With r²SCAN+rVV10, we obtain for the (01-1) surface of Hf7ZrO16 (space group P1) (remark: may be polar) a specific surface energy of 1.9 J m-2.

Calculations on the (11-23) surface plane of Ba$_{3}$ZrTi$_{2}$O$_{9}$ (space group P6$_{3}$/mmc) with DFT (r2SCAN) (remark: perhaps lowered by a distortion) yield a specific surface energy of 1.4 J m-2.

With DFT (PBEsol), we obtain for the (100) surface plane of quadruple perovskite CaCu$_{3}$Ru$_{4}$O$_{12}$ a specific surface energy of 1.3 J m-2.

Calculations on the (1-31) surface plane of Zn$_{8}$Ge$_{4}$Si$_{4}$AsP$_{15}$ (space group P1) with DFT (r2SCAN) yield a specific surface energy of 0.9 J m-2.

With DFT (r2SCAN), we obtain for the (0001) surface plane of ScPtP (space group P-6m2) a specific surface energy of 1.5 J m-2.

With DFT (r2SCAN), we obtain for the (11-22) surface plane of SrMgO$_{2}$ (space group P3$_{1}$21) a specific surface energy of 1.3 J m-2.

Calculations on the (021) surface of NiV9O15 (space group P-1) with DFT (r2SCAN) yield a specific surface energy of 1.4 J m-2.

Calculations on the (100) surface plane of TiRu$_{4}$Al$_{3}$ (space group I4/mmm) with RPBE yield a specific surface energy of 2.1 J m-2.

Calculations on the (10-1) surface plane of Ba$_{2}$Cu$_{2}$S$_{3}$ (space group C2/m) with DFT (r2SCAN) yield a specific surface energy of 0.4 J m-2.

Calculations on the (110) surface plane of La$_{3}$Au$_{3}$Sb$_{4}$ (space group I-43d) with DFT (r2SCAN) (remark: may be polar) yield a specific surface energy of 1.0 J m-2.

Calculations on the (130) surface plane of AgPtSbS$_{2}$ (space group Cmc2$_{1}$) with DFT (r2SCAN) yield a specific surface energy of 0.6 J m-2.

Calculations on a (111)-oriented surface of lithium gadolinium bromide (Li3GdBr6) (space group C2) with r²SCAN+rVV10 yield a specific surface energy of 0.3 J m-2.

With DFT (r2SCAN), we obtain for the (001) surface plane of HfZrC$_{2}$ (space group P4/mmm) a specific surface energy of 1.8 J m-2.

Calculations on the (103) surface plane of CeRuRh (space group Imma) with DFT (r2SCAN) yield a specific surface energy of 1.5 J m-2.

Calculations on the (111) surface plane of YHf$_{3}$O (space group Pm-3m) with DFT (r2SCAN) yield a specific surface energy of 1.2 J m-2.

With r²SCAN+rVV10, we obtain for the (100) surface plane of BaAg$_{2}$SiS$_{4}$ (space group I222) (remark: perhaps lowered by a distortion) a specific surface energy of 0.5 J m-2.